Simulation summary

With r²SCAN+rVV10, we obtain for an inhibitor layer of ethanethiol (bound by EtSH → C2H5S* + ½ H2) on clean W(110) surface (1.48 nm² supercell, coverage of 0.7 molecules/nm²) a mean sulfur-tungsten bond length to the surface of 2.43 Å, a mean q<sub>B</sub> of the largest adsorbed fragment of each molecule of -0.58 e and a change in cell dipole moment relative to the uninhibited surface, positive with the positive end outward of 0.53 e Å.